DFT results

Calculations on O on P's site next to Si on In's site in zinc-blende InP in F-43m (charge 0) with DFT (r2SCAN) (remark: such values missed their lab check, which had only other elements; one k-point can split like atoms by about 0.3 eV) yield an In 3d EB(defective) − EB(pristine) in the initial-state picture for an atom 4.3 Å from the defect centre of 0.15 eV, a P 2p EB(defective) − EB(pristine) in the initial-state picture for an atom 4.8 Å from the defect centre of 0.11 eV, a P 2p core-electron binding energy shift ΔCEBE referenced to defect-free bulk (initial-state model, mean of 2 atoms at a distance of 5.3 Å from the defect centre) of -0.23 eV, an In 3d EB(defective) − EB(pristine) in the initial-state picture for an atom 5.3 Å from the defect centre of 0.24 eV and an In 3d EB(defective) − EB(pristine) in the initial-state picture for an atom 6.2 Å from the defect centre of -0.21 eV.